Calculations on a polar tetragonal (P4mm) PbZr0.5Ti0.5O3(001) slab between the (001) faces of two short-circuited rhodium electrodes (16 cation planes thick, ending in (Zr,Ti)O2 below and PbO above, ordered alloy, fcc Rh strained to fit the film, single domain, polarized away from the top interface, planes counted from the interface that the polarization points away from) with r2SCAN+rVV10 (remark: not checked against measurements; the electrode is strained by up to 6.0%; an interface reacted) yield an electronic density of states D(EF) in cation layer 13 of 0.00042 per eV per cation, an electronic density of states D(EF) in cation layer 14 of 0.0046 per eV per cation, an electronic density of states D(EF) in cation layer 15 of 0.016 per eV per cation and an electronic density of states D(EF) in cation layer 16 of 0.14 per eV per cation. Calculations on a short-circuited capacitor of tetragonal P4mm PbTiO3 (001) between a SrO-terminated SrRuO3(001) bottom electrode and a SrO-terminated SrMoO3(001) top electrode (17 cation planes thick, ending in TiO2, cubic perovskite SrRuO3 and cubic perovskite SrMoO3 strained to fit the film, abrupt single-domain model, polarized away from the top interface, reached by spontaneous reversal from the opposite polarity, planes counted from the interface that the polarization points away from) with r2SCAN+rVV10 (remark: not checked against measurements) yield an electronic density of states D(EF) in cation layer 13 of 0.092 per eV per cation, an electronic density of states D(EF) in cation layer 14 of 0.0027 per eV per cation, an electronic density of states D(EF) in cation layer 15 of 0.33 per eV per cation, an electronic density of states D(EF) in cation layer 16 of 0.0046 per eV per cation and an electronic density of states D(EF) in cation layer 17 of 0.29 per eV per cation. Calculations on a polar tetragonal (P4mm) BaTiO3(001) slab between the (001) faces of two short-circuited platinum electrodes (TiO2-terminated film, 17 cation planes, fcc Pt electrodes clamped to the film lattice, abrupt monodomain model, top interface with a full layer of Nb on the outermost cation sites, polarization pointing into the top interface, layers counted from the bottom one) with r2SCAN+rVV10 (remark: not checked against measurements) yield an electronic density of states D(EF) in cation layer 13 of 0.00032 per eV per cation, an electronic density of states D(EF) in cation layer 14 of 1.7e-05 per eV per cation, an electronic density of states D(EF) in cation layer 15 of 0.0048 per eV per cation, an electronic density of states D(EF) in cation layer 16 of 0.0010 per eV per cation and an electronic density of states D(EF) in cation layer 17 of 0.091 per eV per cation. With r2SCAN+rVV10, we obtain for a polar tetragonal (P4mm) PbTiO3(001) slab between the (001) faces of two short-circuited copper electrodes (thickness 16 cation planes, TiO2 at the lower interface and PbO at the upper, fcc Cu at the film's in-plane lattice constant, abrupt interfaces, one domain, P↑ pointing at the top interface, planes counted from the bottom, the interface P points away from) (remark: not checked against measurements; the electrode is strained by up to 8.7%) an electronic density of states D(EF) in cation layer 13 of 0.0018 per eV per cation, an electronic density of states D(EF) in cation layer 14 of 0.0056 per eV per cation, an electronic density of states D(EF) in cation layer 15 of 0.033 per eV per cation and an electronic density of states D(EF) in cation layer 16 of 0.19 per eV per cation.